Computed values

We ran r2SCAN on cubic Co10AlB3 (cobalt aluminum boride) [Fm-3m] and found that its E_f is -0.1 eV/atom.

We ran r2SCAN+rVV10 on orthorhombic TaS2 (tantalum sulfide) [Pmma] and found that its E_f is -1.2 eV/atom. Experimentally, TaS2 (hexagonal) has a formation enthalpy of -354 kJ/mol (298 K).